Calculated properties

- elemental silicon (Si), (N_Si + Au_Si) complex, charge -1, spin 1/2, about Cs symmetry, nucleus: Si with 4 Si at 2.35 to 2.37 Å, 3.78 Å from the atom with the most spin, mean of 2 alike: r²SCAN on HSE06 geometries (remark: the isotropic part lacks core polarization) isotropic hyperfine interaction with the ²⁹Si nucleus -26.8 MHz, A_dip(²⁹Si) (A∥ = A_iso + 2A_dip) -3.57 MHz